DFT (r2SCAN) predicts that an Ag_Sn[0] center (next to 2 Ag and 5 Au) in Ag1 Au7 In6 Sn2 (space group Pmm2) (periodic cell with 32 atoms) (remark: doubtful) has a DOS near EF (about ±0.4 eV) of 0.313 states/eV per atom.
r2SCAN+SOC gives a Te_Se center (site 1 of 2) in La6 P2 Se3 Sn1 (space group P-1) (1-in-9 replacement) a DOS near EF (about ±0.4 eV) of 0.358 states/eV per atom.
WC predicts that Al1 Au12 In1 Pd2 (space group Cmmm) has a DOS near EF (about ±0.4 eV) of 0.337 states/eV per atom.
DFT (PBEsol) predicts that a (010) slab of Hf1 Mg1 O6 Y2 (space group P2_1/c) (8.5-Å-thick slab) has a γ_surf of 1.4 J/m2.
rMS-RPBEl gives a (11-20) film of MgHgI2 (about 8 Å thick (on the ordered crystal's own axes)) an E_vac − E_CBM of 2.7 eV.
hybrid DFT (HSE06) predicts that Cs2Al2P2S (space group C2/m) has a lattice parameter a of 13.12 Å, a cell length b of 3.978 Å, a c-axis lattice parameter of 8.753 Å, a ρ_calc of 3.498 g/cm3, a mean nearest-neighbor separation of 2.633 Å and a cell angle beta (conventional cell) of 120.7 deg.
r2SCAN+D3(BJ) predicts that S1 Ta4 Te7 (space group Pm) (remark: doubtful: the cells may differ in a second way, such as a distortion that only some of them made, so their differences needn't come from the stated change) has a DOS near EF (about ±0.4 eV) of 0.498 states/eV per atom.
HSE06+D3 gives LaScH2I4 (space group C2/m) a calculated Eg of 3.2 eV.
DFT (r2SCAN) predicts that As5 Sc6 Se1 (space group C2/m) has a separation of the closest pair of atoms of 2.688 Å.
r2SCAN+rVV10 gives a (001) slab of manganous carbonate (MnCO3) (space group P2/c) (11.6-Å-thick slab) (remark: not the ground state) an ionization potential (IP) of 5.6 eV.
SCAN+rVV10 predicts that a (110) slab of Mg1 Sc1 Y2 (space group P4mm) (12.4-Å-thick slab) has an electron work function of 3.3 eV.
DFT (PBEsol) predicts that La2 Na1 S4 Tl1 (space group P2/m) has a compression modulus of 44 GPa.
hybrid DFT (HSE06) gives Sn2Ge2AsO7 (space group Cm) (middle pair) (remark: doubtful: it includes the strain energy of another functional's geometry) a pair binding energy (negative = bound) of -2.498 eV.
DFT (r2SCAN) predicts that a Bi_Te center in rock-salt tin monotelluride (space group Fm-3m) (1-in-16 replacement) has a calculated occupied-unoccupied gap of 0.000 eV.
DFT (PBEsol) predicts that TaW3Mo4 (space group Immm) has a mean atomic volume of 16 Å³/atom.
hybrid DFT (HSE06) gives an In_Cu center (site 1 of 2) in Cu3 O5 Sr2 (space group Cmmm) (1-in-12 replacement) a DOS near EF (about ±0.4 eV) of 0.109 states/eV per atom.
vdW-DF3-opt2 predicts that a Ge_In center (11-fold site) in Au7 In6 Sn2 (space group R3) (1-in-12 replacement) has a DOS near EF (about ±0.4 eV) of 0.391 states/eV per atom.
DFT (LDA) gives the (10-10) surface of La3Rh2NiSn3 (space group P-62m) (6.5 Å film) a DOS near EF (about ±0.2 eV) of 0.658 states/eV per atom.
WC gives the (110) surface of CsZnBr3 (space group C2/m) (7.7 Å film) an ionization potential (IP) of 6.4 eV.
BEEF-vdW predicts that a (10-11) slab of Mo3 N2 (space group R-3c) (4.2-Å-thick slab) has an electron work function of 4.0 eV.
DFT (r2SCAN) gives a Te_Se center in Ni3In2Se2 shandite (1-in-8 replacement) a lattice parameter a of 5.427 Å, a c-axis lattice parameter of 14.33 Å, a mean distance between the dopant and its 3 nearest neighbours of 2.422 Å and a ΔV_atom/V_atom of 1.483 %.
AK13 predicts that a Ba_Y center (site 1 of 2) in hexagonal YGaO3 (space group P6_3cm) (1-in-6 replacement) has a net spin magnetization integrated over the cell of 1 μ_B and a maximum site-projected spin moment of 0.265 μ_B.
SCAN+rVV10 gives Ba2 S2 Se1 Te1 (space group Pm) (remark: doubtful: it includes the strain energy of another functional's geometry) a ΔE_mix vs. Cmcm BaSeS and Cmcm BaTeS of 6.235 meV atom⁻¹.
DFT (r2SCAN) predicts that a Br_Te center in Ni2 Te1 Y5 (space group Fmmm) (1-in-4 replacement) has a DOS near EF (about ±0.4 eV) of 0.870 states/eV per atom.